- BiMg2O2(PO4) [Pnma, #62], vacancy on the O sublattice, position 8d, fractional coordinates 0.0, 0.5, 0.83, growth limit with the lowest E_form for this defect: r2SCAN with HSE06 band edges (remark: further charges may be stable) formation energy (EF = Eg/2) 1.69 eV
- BaAg5(10-11) [P6/mmm, #191], terminated by half a layer of Ag over Ag and BaAg2: r²SCAN mean of the two principal surface stresses (tension positive) 0.7 N/m
- SnBi [P4/nmm, #129]: r2SCAN+rVV10 lattice strain on going from bulk to free-standing monolayer -3.6 %, interlayer spacing in the crystal 4.52 angstrom, shortest interatomic distance between layers 3.88 angstrom
- Ba2LaSbO6 [R-3], (10-11) surface, ending in half a plane of La over O, from the bulk band edges: r²SCAN E_vac − E_VBM 3.23 eV
- SrMgCoF6 [P-31c], (10-11) surface, ending in F over F and Mg, from the bulk band edges: r2SCAN+U electron affinity χ 2.39 eV
- HgCd2S3 [Cmc21, #36], Cd interstitial: r2SCAN+rVV10 with HSE06 band edges (remark: further charges may be stable) transition level (0/2+) above Ev 1.30 eV, transition level (0/2+) below Ec 0.31 eV
- monazite LaPO4(011), terminated by O over O and La: r²SCAN position of filled surface states above the valence band edge 0.22 eV, mean of the two principal surface stresses (tension positive) 1.6 N/m
- monoclinic ZrO2, Zr-vacancy-assisted migration of Zr-site Ti, q = -4: RPA+ on r2SCAN's orbitals (remark: this method missed its lab check) ΔEm ([0 0 1] direction) 2.34 eV